Calculations on monoclinic Pt1 Si2 Ti2 [C2/m, no. 12] with DFT-HSE06 yield a theoretical bandgap of 0.00 eV. Calculations on Co3N [P6322] (+0.75% uniaxial strain along [0001]) with DFT-r2SCAN (remark: doubtful: the result may have an error that comes from the set-up or the analysis) yield a minimum optical phonon frequency ω_min at the Γ point (imaginary modes negative) of -677.6 cm-1. With PET-MAD-S 1.6 (machine-learned potential), we obtain for cubic F4 K3 Tl1 [Pm-3m, no. 221] a θD from elastic constants of 248.5 K. With mBEEF, we obtain for tetragonal Co3 Cu1 [P4/mmm, no. 123] a formation energy per atom of -0.01 eV/atom.